Computed values

DFT-r2SCAN run on V2CuAuSe4 (space group P-6m2, hexagonal), at 15 GPa finished: DOS within ~0.2 eV of E_F = 0.370 states/eV per atom